First-principles data

Ir [Fm-3m], cleavage along a (111) plane doped with Se at Ir sites, Γ_Se = 3.91 nm⁻² (1 per 4 primitive 2D cells), cell charge q = 0, cleaved between atomic planes spaced by 2.22 Å; RPBE on rescaled r²SCAN geometries (remark: not checked against measurements); change in the rigid work of separation per Se atom (from the pure crystal's) -1.58 eV; peak traction (in rigid separation, estimated at r2SCAN's peak opening) 28.2 GPa; relative change in the peak traction (from the pure crystal's, estimated at r2SCAN's peak opening) -24.3 %
wurtzite GaN, manganese-vacancy pair (MnGa–VN), charge +1, spin 2, about Cs symmetry, nucleus: Ga with 3 N at 1.93 to 1.95 Å, 3.26 Å from the atom with the most spin, mean of 2 alike; DD-PBE0 on HSE06 geometries; quadrupole coupling eQVzz/h of ⁶⁹Ga 41.7 MHz; net spin on the atom (in its Voronoi cell) 0.024 electrons
alpha-Al2O3 [R-3c], Ca on Al's site next to Si on Al's site, in its lowest form at each charge; HSE06 hybrid DFT (remark: the supercell may bias an open shell's anisotropy; not checked against measurements); change in formation energy at a hydrostatic volume change of -1.5% (charge +1, Fermi level at the valence band top) 225 meV; change in formation energy at a hydrostatic volume change of +1.5% (charge +1, Fermi level at the valence band top) -224 meV; change in formation energy at -2% biaxial strain in the (001) plane (charge +1, Fermi level at the valence band top) 570 meV; change in formation energy at +2% biaxial strain in the (001) plane (charge +1, Fermi level at the valence band top) -356 meV; change in formation energy at -1% strain under uniaxial stress along [100] in the most favourable orientation (charge +1, Fermi level at the valence band top) 77 meV; change in formation energy at +1% strain under uniaxial stress along [100] in the most favourable orientation (charge +1, Fermi level at the valence band top) -95 meV
gas-phase reaction BH2N(C(CH3)(NCH3))(CH3) → BH2N(C(CH3)(N))(CH3) + CH3; a collision-limit estimate on r²SCAN-D4//PBE0-D3(BJ) with Lindemann falloff (remark: not checked against measurements); log10 of an upper bound on the rate constant in s⁻¹ (300 °C, in 100 Pa of N2) -8.1
bare Ni(111), C atom (in C2H5S; bonded to 3 H and C) of reacted EtSH (split into C2H5S (on Ni) and H (on Ni)), coverage 1.20 per nm²; RPBE ΔSCF on r²SCAN+rVV10 geometries (remark: its lab check passed, but had no case like this; other products may be lower; the hole is probably overscreened in this small cell); core-level C 1s binding energy (from the Fermi level, calibrated to one measured line) 284.85 eV
β-Ga2O3 [C2/m], Fe on Ga's site next to Li on Ga's site, charge +1, spin 3, on the Ga site with 4 O at a mean 1.84 Å and the Ga site with 6 O at a mean 2.00 Å, about C1 symmetry, nucleus: O with 2 Ga at 1.82 to 1.96 Å and 1 Fe at 1.97 Å, 1.97 Å from the atom with the most spin; r²SCAN on HSE06 geometries; quadrupole coupling eQVzz/h of ¹⁷O 4.55 MHz; net spin on the atom (in its Voronoi cell) 0.164 electrons
BiSbTe3 [P2/m], tantalum incorporated on the antimony sublattice (TaSb), ordered alloy; G0W0 from r²SCAN + r²SCAN+rVV10 relaxation energies (remark: an unsure finite-size correction; spin-orbit coupling matters here, and is left out; less sure for a partly filled d or f shell; a charge may not be stable; not converged with the cell's size; not checked against measurements); transition level above valence band (+2/+1) 0.50 eV
alpha-quartz SiO2 [P3221], zirconium-oxygen pair (Zr(Si)–O(i)), spin-polarized, total moment 1 μB at charge state +1 and 0 μB at charge state 0; DD-r²SCAN (remark: it has rearranged away from the named sites; one vibration describes it poorly; such barriers missed their lab check, and real ones can be far lower); Marcus capture barrier (electron capture at charge +1) 2.00 eV; classical capture barrier from the configuration-coordinate curves (hole capture at charge 0) 0.47 eV; Marcus capture barrier (hole capture at charge 0) 0.04 eV